DFT results

compound	case	functional	remark	result
aqueous cleavage of the Si-O bond of Si(OPO(OH)2)(OSiH3)2-OSiH3 (a cluster model of SiO2) by water (helped by H3PO4)	3 additional explicit water molecules, 1 M etchant, associative pathway, not the lowest path found	ωB97M-V/C-PCM//B3LYP-D4	this method missed its lab check	ΔG‡ at 25 °C (maximum rise in G from the reactants or any prior minimum) 47.0 kJ mol⁻¹
Si–C scission (cluster: SiF3-CH3, model for: low-k OSG, etchant: HF, solvent: water)	no further explicit waters, etchant at 1 mol/L, direct path with no adduct	LC-ωPBE-D3(BJ)/SMD//B3LYP-D4	this method missed its lab check	ΔG‡ at 25 °C (maximum rise in G from the reactants or any prior minimum) 165.3 kJ mol⁻¹; log10(k_Eyring/s⁻¹) per bond at 25 °C with 1 mol/L etchant -16.2
breaking of the Si–O bond by an aqueous HF2⁻ ion in a Si(OSiH3)2(NH2)-OSiH3 cluster representing silicon oxynitride	with 3 extra explicit water molecules and 1 M etchant, via an associative route	PBE0-D3(BJ)/SMD//B3LYP-D4	this method missed its lab check; probably overstates the barrier, as another protonated group would leave first	ΔG‡ at 25 °C (maximum rise in G from the reactants or any prior minimum) 66.1 kJ mol⁻¹; log10(k_Eyring/s⁻¹) per bond at 25 °C with 1 mol/L etchant 1.2
the aqueous cleavage of the Si-O bond of Si(OSiH3)3-OH (a cluster model of SiO2) by acid hydrolysis with H3O⁺	3 further explicit waters, etchant at 1 mol/L, associative path	r2SCAN-D4/SMD//B3LYP-D4	this method missed its lab check; probably too high, as the hydronium must stay beside the bond	ΔG‡ at 25 °C (maximum rise in G from the reactants or any prior minimum) 79.7 kJ mol⁻¹; log10(k_Eyring/s⁻¹) per bond at 25 °C with 1 mol/L etchant -1.2
the aqueous oxidation of the Si-Si bond of Si(SiH3)(SnH3)(OH)-SiH3 (a cluster model of SiGeSn) by peracetic acid	3 further explicit waters, etchant at 1 mol/L, multistep oxidation	ωB97M-V/C-PCM//B3LYP-D4	this method missed its lab check	ΔG‡ at 25 °C (maximum rise in G from the reactants or any prior minimum) 93.8 kJ mol⁻¹; log10(k_Eyring/s⁻¹) per bond at 25 °C with 1 mol/L etchant -3.6
the aqueous cleavage of the Si-F bond of Si(OH)3-F by water (helped by NH3)	3 further explicit waters, etchant at 1 mol/L, associative path	ωB97M-V/SMD//B3LYP-D4	this method missed its lab check	ΔG‡ at 25 °C (maximum rise in G from the reactants or any prior minimum) 36.5 kJ mol⁻¹; log10(k_Eyring/s⁻¹) per bond at 25 °C with 1 mol/L etchant 6.4; log k_2 (Eyring, per bond, k_2 in M⁻¹ s⁻¹, 25 °C, infinite dilution) 6.4
F⁻-assisted reaction SiF3-OSiH3 + H2O (aq, Si-O cleavage, SiO2 cluster model)	with 3 extra explicit water molecules and 1 M etchant, via an associative route	PBE0-D3(BJ)/SMD//B3LYP-D4	this method missed its lab check	ΔG‡ at 25 °C (maximum rise in G from the reactants or any prior minimum) 55.6 kJ mol⁻¹; log10(k_Eyring/s⁻¹) per bond at 25 °C with 1 mol/L etchant 3.1
aqueous-phase scission of the vanadium–oxygen bond in VO(OH)2-OVO(OH)2 (a molecular model for V2O5) by H3PO4	with 3 extra explicit water molecules and 1 M etchant, route where the new group first attaches to the metal	ωB97M-V/SMD//B3LYP-D4	this method missed its lab check; the metal has fewer neighbors than in many solids, so may react far more easily than its film; the metal may hold too few waters; ωB97M-V's barriers on metals are below measured ones; forms with a further bridge, which can be much lower, were left out	ΔG‡ at 25 °C (maximum rise in G from the reactants or any prior minimum) 49.2 kJ mol⁻¹; log10(k_Eyring/s⁻¹) per bond at 25 °C with 1 mol/L etchant 4.2